{"formula": "In-deficient site (V_In) with added H close to the a-HfO₂/a-In₂O₃ interface", "case": "depth in a-In₂O₃ = 0.8 Å, relative to interface 1", "xc": "HSE06", "remark": "one site in one model; this method missed its lab check", "A_iso(17O) of the atom with the highest spin population, q = +1 [MHz]": -71.1}
{"formula": "O_i point defect near the interface of a-HfO₂ on a-Al₂O₃", "case": "within amorphous Al₂O₃, 1.5 Å off interface 1, attached to 2 O in charge state q = +2, to 2 Al and 1 Hf in charge state q = -2", "xc": "HSE06", "remark": "one site in one model; this method missed its lab check", "A_iso(17O) of the atom with the highest spin population, q = +1 [MHz]": -57.0}
{"formula": "Si on Hf's site near the interface of monoclinic HfO2(001) on amorphous SiO2", "case": "interface 1 + 3.9 Å into m-HfO₂, 7 oxygen neighbours", "xc": "HSE06", "remark": "one site in one model; this method missed its lab check", "A_iso(17O) of the atom with the highest spin population, q = +1 [MHz]": -62.0}